| Crystal | Space group | Case | Theory | Remark | Result |
|---|---|---|---|---|---|
| In-Ga-Zn oxide (amorphous, 2:1:1 metal atomic ratio) | - | O atom (bonded to 3 In and 1 Zn; to 3 In without the defect; 3.76 Å from the defect) at an O vacancy (charge +2; the missing O was bonded to 2 In and 1 Ga; nearest metals In at 2.3 Å, Ga at 2.4 Å, In at 2.4 Å, In at 2.7 Å and Ga at 3.5 Å) | LAK on r2SCAN geometries | such values missed their lab check; a learned potential made the glass; includes a lasting rearrangement of the glass | quadrupole coupling C_Q of ¹⁷O -0.92 MHz |
| adsorbed MoO2Br2 on Mo(110) with preadsorbed O at 8.0 atoms/nm² | - | periodic surface cell of 1.12 square nanometres | rev-vdW-DF2 | the layer rearranges into a higher form than its reference, and a lower one may exist; it may split as it lands | shortest bond from adsorbate Mo to surface Mo 2.52 Å; shortest bond from adsorbate Br to surface Mo 2.78 Å; shortest bond from adsorbate O to surface Mo 2.05 Å; longest Mo-Br bond length within the adsorbate 2.64 Å; longest Mo-O bond length within the adsorbate 2.14 Å |
| silicon (Si) | - | substitutional hydrogen atom, charge state +1, H relaxed off-center, resembling an interstitial–vacancy pair | r2SCAN | - | distance from H to Si (the nearest Si among the neighbors of H and of its starting site) 1.48 Å; distance from H to Si (the 2nd to 4th nearest Si among the neighbors of H and of its starting site) 2.88 Å; distance from H to Si (the 5th to 7th nearest Si among the neighbors of H and of its starting site) 3.11 Å |
| hcp Re (11-23)[1-100] symmetric tilt grain boundary | - | - | r2SCAN | not checked against measurements | work of separation to the crystal's plain, relaxed faces 5.98 J/m²; work of cleaving the perfect crystal on the boundary's planes 7.47 J/m² |
| the aqueous cleavage of the Si-N bond of Si(OH)3-N(SiH3)2 (a cluster model of silicon nitride) by HF2⁻ | - | 3 further explicit waters, etchant at 1 mol/L, an alternative to the lowest path found, associative path | DLPNO-CCSD(T)/CBS//B3LYP-D4 plus ωB97M-V/SMD solvation | this method missed its lab check; ωB97M-V's Si-N barriers are far below those from measured etch rates | Gibbs energy barrier at 25 °C (largest rise from the reactants or any minimum reached first) 75.6 kJ/mol |
| amorphous InGaO_x (In/Ga = 1/2) | - | In atom (bonded to 6 O at 2.18 to 2.44 Å), melt-quench model no. 2, without defects | r2SCAN | such values missed their lab check, which had only other elements; a learned potential made the glass | quadrupole coupling C_Q of ¹¹⁵In 170 MHz; field-gradient asymmetry η 0.29 |
| reaction CH3CH* + O* → CH2CH* + OH* on the Ir(111) surface | - | - | optB88-vdW//rev-vdW-DF2 | not checked against measurements | reaction energy (each species adsorbed separately) -0.01 eV |
| gaseous trimethoxy(methyl)silane (SiMe(OMe)3) | - | Si atom (bonded to 3 O and C), free gas-phase molecule | HSE06 ΔSCF on r2SCAN+rVV10 geometries | - | core-level Si 2p3/2 binding energy (from the vacuum level, calibrated to one measured line) 107.34 eV; core-level Si 2p3/2 binding-energy shift (relative to Si bonded to 4 H in gaseous SiH4) 0.24 eV |
| SiFI* ⟶ SiI* + F* at the Si-terminated (011) facet of RhSi (MnP structure type, lattice constants b < a < c) | - | - | rev-vdW-DF2 | this method missed its lab check | activation barrier from the adsorbed reactant 0.54 eV |
| adlayer of dmpd on Ru(0001) | - | 1.59 nm² cell, dmpd: 2,4-dimethylpentadienyl | optB88-vdW//rev-vdW-DF2 | not checked against measurements; lies above a mixture of thinner and denser layers in rev-vdW-DF2 | mean formation energy per adsorbate (3.1 per nm², against CH4(g) and H2(g)) 5.45 eV |
| InGaZnO4 (amorphous, low density, 4.75 g/cm³) | - | O atom (bonded to 2 Ga and 1 Zn; 3.07 Å from the defect) at interstitial H (charge +1; as a hydroxyl; nearest metals Ga at 2.4 Å, In at 2.6 Å, Zn at 2.8 Å, Ga at 3.2 Å and Zn at 3.3 Å) | HSE06 on r2SCAN geometries | such values missed their lab check; a learned potential made the glass | quadrupole coupling C_Q of ¹⁷O 3.71 MHz |
| gaseous CHBrI2⁻ | - | doublet, anion of: bromodiiodomethane | ωB97X-D3(BJ) | - | largest Br-C-I angle 114 degrees; smallest H-C-I angle 96 degrees; largest H-C-I angle 109 degrees; I-C-I angle 114 degrees |
| cyclo[C(CH2CH3)CH2CH2CH2CH2] adsorbed on Si-terminated NiSi2(111) | - | - | r2SCAN+rVV10//rev-vdW-DF2 | the same calculation in rev-vdW-DF2 missed its lab check | formation energy (against CH4(g) and H2(g)) 4.70 eV |
| gaseous AlMe(SiMe3)⁻ | - | singlet, anion of: methyl(trimethylsilyl)aluminium | ωB97X-D3(BJ) | - | zero-point energy 3.948 eV |
| reactant complex of the gas-phase abstraction Si(CH3)3(N(CH3)2) + OH → Si(CH2)(CH3)2(N(CH3)2) + H2O | - | doublet spin state | r2SCAN-D4//ωB97X-D3(BJ) | not checked against measurements | enthalpy at 298 K relative to the separated reactants -57.3 kJ/mol |
| CsCl-type ruthenium aluminide | - | nickel-on-ruthenium substitution | PBEsol | not checked against measurements | change in formation energy at a hydrostatic volume change of -1.5% -56 meV; change in formation energy at a hydrostatic volume change of +1.5% 51 meV; change in formation energy at -2% biaxial strain in the (001) plane -90 meV; change in formation energy at +2% biaxial strain in the (001) plane 62 meV; change in formation energy at -1% strain under uniaxial stress along [100] -14 meV; change in formation energy at +1% strain under uniaxial stress along [100] 11 meV |
| tetragonal P42/nmc Hf0.5Zr0.5O2 co-doped with V on 12.5% of cation sites and N on 6.25% of anion sites | - | relaxed lattice parameters and positions (zero stress), one Hf14Zr14V4O60N4 SQS, no configurational averaging | r2SCAN+rVV10 | the tetragonal cell is distorted, and is tetragonal only on average | mean Bader charge of V 2.20 e; mean Bader charge of Hf 2.73 e; mean Bader charge of Zr 2.69 e; mean Bader charge of O -1.33 e; mean Bader charge of N -1.24 e |
| upward diffusion of subsurface hydrogen at the Co/Si-terminated (110) facet of CoSi2 | - | 1.2 H atoms/nm², from the most stable subsurface site within 2.15 Å of the surface to the most stable surface site | rev-vdW-DF2 | not checked against measurements | overall barrier (without zero-point energy) 0.06 eV; zero-point correction to the barrier -0.06 eV; rate prefactor (300 °C) 9e+12 s⁻¹ |
| AlH3(NEtMe2) adsorbed on bare Cu(111) | - | molecular adsorption, coverage 1.14 nm⁻² | r2SCAN+rVV10 | at best metastable, as a reacted form is lower in r2SCAN+rVV10 | deformation energy of the surface 0.07 eV; deformation energy of the adsorbate 0.58 eV; interaction energy of the deformed adsorbate and surface -2.64 eV; nonlocal dispersion term of the adsorption energy -0.54 eV |
| amorphous InZnO_x (In/Zn = 1/1) | - | Zn atom (bonded to 4 O; to 5 O without the defect; 2.28 Å from the defect) at interstitial H (charge +1; as a hydroxyl; nearest metals Zn at 2.3 Å, Zn at 2.5 Å, In at 2.6 Å, Zn at 2.9 Å and In at 2.9 Å) | LAK on r2SCAN geometries | such values missed their lab check; a learned potential made the glass | quadrupole coupling C_Q of ⁶⁷Zn -15.7 MHz |
| amorphous Al2O3 capped with amorphous HfO2 | - | Al atom (bonded to 5 O at 1.83 to 1.96 Å; 1.6 Å from the defect's centre; 0.1 Å into the amorphous HfO2 from the interface) at an O vacancy (charge +2; 1.7 Å into the amorphous HfO2 from the interface) in a stack | HSE06 ΔSCF | atoms' shifts narrowly missed their lab check; one small model of the interface; includes a wider rearrangement of the stack; the frozen core made Al's shifts 12% off in test molecules | core-level Al 2p binding-energy shift (relative to the same atom without the defect) 0.32 eV |
| freestanding (101)-oriented rutile TiO2 (P42/mnm) film 6 cation layers thick | - | 2×1 surface unit cell, area 50 Å², NH3 adsorbed on both sides, 1 on each | r2SCAN on r2SCAN+rVV10 geometries | not checked against measurements; these methods wrongly put other TiO2 phases below rutile | energy relative to the bulk rutile (P42/mnm) phase and free NH3 at 0 K 208.2 meV per cation |
| covellite copper(II) sulfide | P63/mmc, no. 194 | crystal structure from r2SCAN | r2SCAN | - | ballistic conductance per area (across the (0001) plane) 0.143 ×10¹⁵ S/m²; ballistic conductance per area (across the (10-10) plane) 0.419 ×10¹⁵ S/m²; ballistic conductance per area (across the (11-20) plane) 0.423 ×10¹⁵ S/m²; ballistic conductance per area (across the (10-11) plane) 0.411 ×10¹⁵ S/m² |
| wurtzite CoO(0001) with 5.7 bridging OH per nm² (a model of native cobalt oxide) | - | reaction BuSH → SBu* + H* (by S-H scission; BuSH = butanethiol), 1.40 nm² periodic slab model | HSE06-D3(BJ)//r2SCAN+rVV10 | r2SCAN+rVV10 missed its lab check on barriers; a lower path may exist; an unconfirmed saddle | transition-state energy (relative to the separated reactants) -0.80 eV |
| amorphous InZnO_x (In/Zn = 2/1) | - | In atom (neighbours O at 2.03, 2.05, 2.09, 2.18 and 2.30 Å; nearest metal In at 3.13 Å; 3.71 Å from the defect) at an O vacancy (charge +1; the missing O was bonded to 1 In and 2 Zn; nearest metals Zn at 1.8 Å, In at 2.1 Å, Zn at 2.5 Å, In at 3.5 Å and In at 3.5 Å) | HSE06 on r2SCAN geometries | a learned potential made the glass; this form is never the stable one in HSE06 | net s spin on the atom (in its PAW sphere) -0.001 electrons; net p spin on the atom (in its PAW sphere) -0.001 electrons; net d spin on the atom (in its PAW sphere) 0.000 electrons |
| titanium disilicide (TiSi2) | Cmcm, no. 63 | native silicon interstitial, non-split, open-site interstitial, lowest E_f of those found | PBEsol + dilute-defect thermodynamics | not checked against measurements | effective (Arrhenius) formation energy at 300 °C (stoichiometric crystal) 4.37 eV; effective (Arrhenius) formation energy at 300 °C (0.2 at.% excess Si) 3.84 eV; effective (Arrhenius) formation energy at 300 °C (0.2 at.% excess Ti) 5.12 eV |
| gas-phase EI fragmentation TiI2 + e⁻ → [TiI]⁺ + I + 2e⁻ | - | - | ωB97M-V//ωB97X-D3(BJ) | not checked against measurements; includes a large, rough spin-orbit shift | thermochemical threshold energy at 0 K 10.34 eV |
| surface-hydroxylated α-Al2O3(0001) with bridge-bonded OH at an areal density of 15.3 nm⁻² | - | band of the O-H stretch of OH bonded to two Al (the higher in wavenumber of 2 such; 3 modes per cell) at the reacting site before the step O-H* + HfI4 → O-HfI3* + HI, slab model with a cell area of 1.4 nm² | r2SCAN+rVV10 | such values missed their lab check in r2SCAN+rVV10 | harmonic wavenumber (intensity-weighted mean) 3865 cm-1; anharmonic wavenumber (Morse estimate) 3678 cm-1; harmonic wavenumber with D in place of H 2813 cm-1 |
| cyclo[CH(O)CHCHCHCH]_ad + O_ad → cyclo[CCH(O)CHCHCH]_ad + OH_ad on the (211) surface of Rh | - | - | optB88-vdW//rev-vdW-DF2 | not checked against measurements | reaction energy (each species adsorbed separately) 0.00 eV |
| the gas-phase dissociative electron attachment e⁻ + AlMe2(tBu) → AlMe2⁻ + tBu | - | - | CCSD(T)//ωB97X-D3(BJ) | not checked against measurements | thermochemical threshold energy at 0 K 2.03 eV |
| W(110) with 8.0 F/nm² on the terrace | - | etch step *WO2 + *F → WO2F(g) (the W is an adatom, and takes F from the terrace), in-plane supercell area: 1.13 nm2 | rev-vdW-DF2//r2SCAN+rVV10 | not checked against measurements; a higher saddle may lie on the way; the open-shell product is less sure | overall barrier (largest rise from any state to a later one, desorption included) 4.21 eV |
| removal of one hydrogen atom from an isolated CHF2CN molecule to leave CF2CN | - | parent molecule: difluoroacetonitrile | ωB97M-V//ωB97X-D3(BJ) | not checked against measurements | bond dissociation energy at 0 K 4.06 eV |